Computed values

| Formula | Symmetry | Method | Result |
|---|---|---|---|
| LaRh2P | Cmcm | r2SCAN | imaginary part of the dielectric constant due to interband transitions at 0.5 eV 37; imaginary part of the dielectric constant due to interband transitions at 0.75 eV 34; imaginary part of the dielectric constant due to interband transitions at 1 eV 30; imaginary part of the dielectric constant due to interband transitions at 1.25 eV 24; imaginary part of the dielectric constant due to interband transitions at 1.5 eV 24; imaginary part of the dielectric constant due to interband transitions at 2 eV 16 |
| SrMgAgAu | No. 160 | r2SCAN | imaginary part of the dielectric constant due to interband transitions at 3 eV 3.5; imaginary part of the dielectric constant due to interband transitions at 5 eV 3.4 |